[optB88-vdW//rev-vdW-DF2] dissociation of adsorbed Al(CH3)Cl into Al(CH3)* and Cl* on Al-terminated RuAl(100) (remark: this method puts whole depositions too far uphill): reaction energy relative to isolated adsorbed species, without coadsorbate interactions = 0.49 eV
[r2SCAN] purple plague (AuAl2) in Fm-3m, no. 225, Vac_Al (remark: this method missed its lab check on diffusion in compounds): activation barrier for hopping = 1.10 eV, diffusion activation energy Q, E_f + Em, stoichiometric composition at 300 °C = 2.66 eV
[r2SCAN] aluminum (Al) in Fm-3m, no. 225, Mn-F complex (substitutional Mn and off-center substitutional F on two Al sites), 3.51 Å pair in a 108-site cell, parent sites 4.88 Å apart, 2 host atoms common to both first shells, F–Al coordination number 3: magnetic moment on the Mn atom = 3.26 μ_B, magnetic moment on the F atom = 0.01 μ_B
[r²SCAN ΔSCF on r²SCAN+rVV10 geometries] Ir(111), with a quarter layer of O in fcc hollows (2×2), Mo atom (bonded to 6 F, and to O of the surface) of intact adsorbed MoF6, coverage 0.98 per nm² (remark: not checked against measurements; partly dissociated, with a bond stretched by over 18%; a bond of the surface opens; less sure for a transition metal in a compound): shift in Mo 3d5/2 core ionisation energy (binding energy plus adsorbate-free surface work function) relative to molybdenum attached to 6 F in MoF6 gas = -6.20 eV, initial-state component of the Mo 3d5/2 XPS chemical shift with respect to Mo coordinated by 6 F in gaseous MoF6, after addition of the adsorbate-free substrate's work function = -2.42 eV, screening contribution ΔE_scr to the Mo 3d5/2 XPS shift from Mo with 6 F nearest neighbours in MoF6 vapour, after adding the surface's pre-adsorption work function = -3.78 eV
[r²SCAN-D4//ωB97X-D3(BJ)] the gas-phase dissociative ionization e⁻ + WCl(OH) → W(OH) + Cl⁺ + 2 e⁻ (remark: not checked against measurements; a ground state's spin is unsure): 0 K thermochemical threshold energy = 17.89 eV
[a collision-limit estimate on CCSD(T)//PBE0-D3(BJ)] gas-phase reaction Hf(NMe2)3(OEt) → Hf(NMe2)3 + OEt (remark: not checked against measurements): log10 k∞ (s⁻¹), upper bound, 200 °C = -38.1, log10 k∞ (s⁻¹), upper bound, 300 °C = -28.0, log10 k∞ (s⁻¹), upper bound, 400 °C = -21.0
[r²SCAN-D4//ωB97X-D3(BJ)] the gas-phase dissociative electron attachment e⁻ + TeO2Cl → TeO2 + Cl⁻ (remark: not checked against measurements): 0 K thermochemical threshold energy = -2.17 eV
[ωB97X-D3(BJ)] gaseous SiH3(dmp)⁺, doublet, rearranged, cation of: (3-dimethylaminopropyl)silane: vibrational zero-point energy = 5.448 eV
[HSE06] Al3≡N• dangling bond near the Al2O3/Al0.25Ga0.75N(0001) interface, depth 1.3 Å in the Al0.25Ga0.75N, N-polar (000-1) face against Al2O3, interface 2 (remark: one site in one model; this method missed its lab check): A_iso(14N) of the atom with the highest spin population, q = 0 = 25.3 MHz
[detailed balance with unit sticking on rev-vdW-DF2] CH3C(CH3)O on Si-terminated C54-TiSi2(111) (remark: this method missed its lab check on binding energies): common logarithm of the desorption rate coefficient k_des in s⁻¹ at 200 °C = 7.0, common logarithm of the desorption rate coefficient k_des in s⁻¹ at 300 °C = 9.0, common logarithm of the desorption rate coefficient k_des in s⁻¹ at 400 °C = 10.4
[scalar-relativistic r²SCAN] isolated Cd⁰–Sb⁰ atom pair, lowest unrestricted SCF solution located: N↑ − N↓ at 0.35 Å separation = 3, N↑ − N↓ at 0.4 Å separation = 3, N↑ − N↓ at 0.45 Å separation = 3, N↑ − N↓ at 0.6 Å separation = 1, N↑ − N↓ at 0.7 Å separation = 1, N↑ − N↓ at 0.8 Å separation = 1
[rev-vdW-DF2] reaction Ru(cymene)* → Ru(cyclo[C(C(CH3)2)CHCHC(CH3)CHCH])* + H* on Ru(10-11), cymene: p-cymene (remark: this method missed its lab check): forward barrier Ea,fwd, referenced to the adsorbed reactant = 0.75 eV